{"formula": "anti-ThCr2Si2-type La₂BiO₂", "case": "Mo_Bi, 1 out of 5", "xc": "DFT (r2SCAN)", "mean distance from the doped site to its 20 nearest neighbours [Å]": 3.851, "change in volume per atom [%]": 2.910}